Computed values

O/W(110) at a coverage of 3.5 atoms/nm², recoil ejection of W from the surface, kick along the outward normal to the W atom, which has 10 W-W and 1 W-O bonds to the surface and lies 1.15 Å below the highest atom, 0.85 nm² cell at 0 K, one trajectory after a recoil of 12.17 eV
functional: r2SCAN molecular dynamics
E⊥(W) at t = 155.31 fs: 1.07 eV
E⊥(W) at t = 209.31 fs: 0.65 eV
E⊥(W) at t = 275.31 fs: 0.47 eV